Task: estimate the DFT (r2SCAN) result for BaCaNH (space group P63mc) (remark: doubtful: two programs disagree under PBEsol).
Answer: formation enthalpy -0.64 eV atom⁻¹

Q: What does AM05 give for rubidium ferrate (space group Cmcm) (spins ferromagnetic)?
A: The formation enthalpy is -1.57 eV atom⁻¹.

Task: estimate the r2SCAN+D3(BJ) result for MgLi4P2 (space group Cmmm).
Answer: formation enthalpy -0.42 eV atom⁻¹

Q: What does DFT (r2SCAN) give for Sr2FeO3H (space group Immm)?
A: The formation enthalpy is -2.12 eV atom⁻¹.